Calculated properties

- Y3Si2 (R-3m): LDA (VWN) density of states within about 0.2 eV of the Fermi level 1.278 states/eV per atom
- trigonal Ca<sub>3</sub>S<sub>2</sub>Se (P-3m1): PET-OMat-S (machine-learned potential) volume 24 Å³/atom
- rhombohedral Hf<sub>2</sub>Mn<sub>3</sub>Fe (R-3m), ε_[0001] = +2%, uniaxial: OFR2 density of states within about 0.2 eV of the Fermi level 0.774 states/eV per atom, spin polarisation near the Fermi level 16.14 %, largest spin moment on one atom 1.748 μB
- orthorhombic Cs<sub>2</sub>Rb<sub>2</sub>AuI<sub>2</sub>Br (Cmmm): PBEsol formation energy -1.3 eV/atom
- orthorhombic Sb<sub>2</sub>Ga<sub>3</sub>BP<sub>6</sub> (Pmm2): PBEsol density of states within about 0.4 eV of the Fermi level 0.148 states/eV per atom
- monoclinic Ag<sub>2</sub>Al<sub>2</sub>SeS<sub>3</sub> (C2): HSE06 density 4.160 g/cm³, mean distance to the nearest neighbour 2.354 Å, lattice constant a 11.96 Å, lattice constant b 5.769 Å, lattice constant c 5.851 Å, β of the conventional cell 118.4 °
- tetragonal BaCo<sub>2</sub>SbAs (I4mm): r2SCAN density of states within about 0.2 eV of the Fermi level 0.887 states/eV per atom
- PbSiS4 (I-4): LDA (remark: doubtful: it relaxed to a cell whose proportions differ from the given one's by over 8%; without LO-TO splitting) highest zone-center phonon 529 cm-1